Computed values

* Nb4SiSb2 (space group I4/mcm): DFT-r2SCAN Bader volume averaged over Nb sites 15.9 Å3, Bader volume averaged over Si sites 15.2 Å3, Bader volume averaged over Sb sites 27.8 Å3
* VIn2Br5 (space group Fmm2, orthorhombic): r2SCAN+U+rVV10 Bader volume averaged over In sites 33.8 Å3, Bader volume averaged over V sites 11.3 Å3, Bader volume averaged over Br sites 36.5 Å3